Computed values

Formula; Symmetry; Method; G-modulus [GPa]; Young's modulus E [GPa]
ThSnSe; P4/nmm; r2SCAN+rVV10; 53; 134
orthorhombic AgInS2; -; r2SCAN+rVV10; 14; 38
Y4BiS2; Cmcm; r2SCAN+rVV10; 40; 104
Mn15Ni16Pd; Fm-3m; r2SCAN; 78; 201
Sr5Ni2Bi; I4/mcm; r2SCAN; 14; 35
Hf2Fe3Cu; P63/mmc; r2SCAN; 72; 186
BaMg3O4; Pm-3m; r2SCAN; 67; 167
η-W3Mn3C; -; r2SCAN; 143; 349
Sr4SiN4; P-1; r2SCAN; 33; 87
V15SbP64; C2; r2SCAN; 61; 147
Zn17MnW18N36; P-3m1; r2SCAN; 127; 332
Y2Co3Si; R-3m; r2SCAN; 56; 144
CaMo5O8; P2_1/c; r2SCAN; 87; 225
Tl2ZrTe3; P21/m; r2SCAN; 15; 37
K2Ni(NO3)4; Cc; r2SCAN+rVV10; 9; 25
YZr4N4; C2/m; r2SCAN; 119; 298
TaNbTe4; P1; r2SCAN+rVV10; 26; 64
Ag8In7TcTe8Se8; C2; r2SCAN+rVV10; 13; 35
Pd16SnSi15; Cm; r2SCAN; 59; 158
CrAu4; I4/m; r2SCAN+rVV10; 41; 114
E-type Gd2Si2O7; Pnma; r2SCAN; 61; 156
BaAs2S4; P2_1/c; r2SCAN+rVV10; 16; 40
Y5Hf3N8; R-3m; r2SCAN; 154; 371
Zn16TcSi15O48; P1; r2SCAN; 49; 123
Sc4Sb3Se; Cmmm; r2SCAN+rVV10; 47; 116
CaNiO3; P6322; r2SCAN+U; 58; 151
Pr2Mo3O12; C2/c; r2SCAN; 32; 83
Ag18RhN6Se5O18; P1; r2SCAN; 11; 31
TiNb7; Im-3m; r2SCAN; 27; 77
Cu8Ge3; C2/m; r2SCAN; 40; 109
Y4HgSe2; Cmcm; r2SCAN+rVV10; 32; 85
PdCrTe4; P2/m; r2SCAN; 12; 32